crystal; symmetry; system; theory; remark; defect formation enthalpy ΔH_f [eV]
tetragonal RhNi; I4_1/amd; neutral H interstitial defect, 36-atom host supercell, Rh-rich regime; DFT-PBEsol; -; 0.0
Sn3Ge5Se5Te3; Cm; neutral Se vacancy (site 4 of 4), 32-atom cell, from the pure elements; r2SCAN+rVV10; -; 2.4
BaAg2InSe4; I-42m; neutral Ba vacancy, 32-atom cell, from the pure elements; DFT (LDA); doubtful: it includes the strain energy of another functional's geometry; 6.5
VCo9Al2; P4/mmm; neutral Al vacancy, 48-atom cell, from the pure elements; DFT-PBEsol; doubtful; 3.3
Rb4K2Fe2O5; Cm; neutral O vacancy (site 2 of 3), 26-atom cell, from the pure elements; SOGGA; doubtful: it includes the strain energy of another functional's geometry; 4.7
trigonal BeHg2Te3; P3m1; neutral Hg vacancy (site 1 of 4), 36-atom supercell, referenced to the pure elements; DFT-PBEsol; -; 0.7
ZrTa2Pt2Se10; P3m1; neutral Cu interstitial, 45-atom cell, from the pure elements; vdW-DF2; doubtful: it includes the strain energy of another functional's geometry; 1.1
monoclinic Ga5N2P2Sb; Cm; neutral P vacancy (site 2 of 2), 30-atom supercell, referenced to the pure elements; hybrid DFT (HSE06); doubtful: it includes the strain energy of another functional's geometry; 2.7
Ba3Ti2SnO9; P-3m1; neutral O vacancy (next to 1 Sn and 1 Ti), 30-atom cell, from the pure elements; DFT (r2SCAN); -; 4.3
orthorhombic PtNi5Al6; Pmmm; neutral O interstitial defect, 24-atom supercell, referenced to the pure elements; hybrid DFT (HSE06); doubtful: it includes the strain energy of another functional's geometry; -1.1
triclinic ZnMnSiO5; P-1; neutral Si vacancy, 32-atom supercell, referenced to the pure elements; r2SCAN+rVV10; "not the ground state; doubtful"; 13.4
monoclinic Ag3BrI2; Cm; neutral Br vacancy, 30-atom supercell, referenced to the pure elements; hybrid DFT (HSE06); doubtful: it includes the strain energy of another functional's geometry; 3.4
triclinic Cd4Hg3SeTe6; P1; neutral Te vacancy (site 1 of 6), 28-atom supercell, referenced to the pure elements; N12; doubtful: it includes the strain energy of another functional's geometry; 1.6
AuAg14Bi; Amm2; neutral Ag vacancy (site 3 of 7), 32-atom cell, from the pure elements; r2SCAN+rVV10; -; 0.8
rhombohedral Ca3Pd2; R-3; neutral Pd antisite on the Ca site (14-fold site), 30-atom host supercell, Ca-rich regime; DFT (r2SCAN); -; 1.9
tetragonal Mg2Ir5ZnB2; P4/mbm; neutral B antisite on the Mg site, 40-atom supercell, referenced to the pure elements; BEEF-vdW; doubtful: it includes the strain energy of another functional's geometry; 3.1
hexagonal Ti2ZnAl3; P6_3/mmc; neutral Al antisite on the Zn site, 36-atom supercell, referenced to the pure elements; DFT-PBEsol; -; 0.0
CsSnSb; C2/m; neutral Sb vacancy, 36-atom cell, from the pure elements; DFT (LDA); doubtful: it includes the strain energy of another functional's geometry; 0.9
tetragonal Li2PtF6; P4_2/mnm; neutral H interstitial defect, 36-atom supercell, referenced to the pure elements; SevenNet-0 (machine-learned potential); -; -1.0
tetragonal Pb7SeTe6; I4/mmm; neutral Pb antisite on the Te site (site 2 of 3), 28-atom supercell, referenced to the pure elements; DFT (r2SCAN); doubtful; 1.8
orthorhombic BeZnTe2; Pmc2_1; neutral Zn antisite on the Te site (site 1 of 2), 32-atom supercell, referenced to the pure elements; PET-OMat-S (machine-learned potential); -; 3.7
tetragonal Ca4BiTe2I; I4/mmm; neutral I antisite on the Ca site (next to 2 Bi, 2 I and 2 Te), 32-atom supercell, referenced to the pure elements; DFT (r2SCAN); doubtful: it includes the strain energy of another functional's geometry; 3.9
trigonal CaMgZn2Al2; P-3m1; neutral Ca antisite on the Mg site, 36-atom supercell, referenced to the pure elements; DFT (r2SCAN); -; -0.1
monoclinic In5S7; C2/m; neutral S vacancy (site 1 of 4), 36-atom host supercell, S-rich regime; r2SCAN+SOC; doubtful: it includes the strain energy of another functional's geometry; 2.1
monoclinic Cd5HgSe5Te; Cm; neutral Se vacancy (site 3 of 5), 36-atom supercell, referenced to the pure elements; DFT (LDA); doubtful: it includes the strain energy of another functional's geometry; 2.4
monoclinic IrSn4; C2/m; neutral H interstitial defect, 30-atom host supercell, Ir-rich regime; vdW-DF-cx; doubtful: it includes the strain energy of another functional's geometry; 0.4
triclinic Na2B2Se7; P-1; neutral Se vacancy (site 2 of 4), 44-atom supercell, referenced to the pure elements; MACE-MPA-0+D3(BJ) (machine-learned potential); -; 0.7
triclinic Ga3Al4As2Sb5; P1; neutral Al vacancy (site 2 of 4), 28-atom supercell, referenced to the pure elements; DFT-PBEsol; -; 2.1
monoclinic Cd5ZnSeTe5; Cm; neutral Cu interstitial defect, 36-atom supercell, referenced to the pure elements; hybrid DFT (HSE06); doubtful: it includes the strain energy of another functional's geometry; 1.7
tetragonal Rh2NiGa3; P4/mmm; neutral Rh vacancy, 24-atom supercell, referenced to the pure elements; DFT-PBEsol; -; 1.3
orthorhombic GaB4P5; Imm2; neutral P vacancy (next to 2 B and 2 Ga), 30-atom supercell, referenced to the pure elements; r2SCAN+D3(BJ); -; 2.1
Y2PdAuAl4; Amm2; neutral Y-on-Al antisite (5-fold site), 32-atom cell, from the pure elements; PET-OMat-S (machine-learned potential); -; 1.4